1. (100)-oriented CoO with a clean surface, reaction Co* + ZrCl4(g) → [1 Zr in Co's place, with 2 Cl adsorbed]* + CoCl2(g) at a top Co atom (originally bonded to 5 O), A = 1.42 nm² per surface cell: rev-vdW-DF2//r²SCAN+rVV10 (remark: not checked against measurements; its electronic state is in doubt) energy of reaction for the conversion -1.80 eV